Simulation summary

Formula; Case; Method; Remark; Core-electron binding energy shift ΔCEBE of Zn 2p from the Zn mean in the defect-free film [eV]
a-InGaZnO (In:Ga:Zn = 2:1:2); "Zn atom (neighbours O at 1.98, 2.00 and 2.00 Å; H at 1.65 Å; nearest metal In at 2.94 Å; 1.65 Å from the defect) at interstitial H (charge -1; as H on metal; nearest metals Zn at 1.7 Å, Ga at 2.0 Å, Zn at 2.0 Å, Ga at 3.1 Å and Zn at 3.2 Å)"; HSE06 ΔSCF on r²SCAN geometries; "not checked against measurements; a learned potential made the glass; usually not the lowest form at this charge; without the cell's charged background, about 0.2 eV higher per unit of positive charge"; 0.16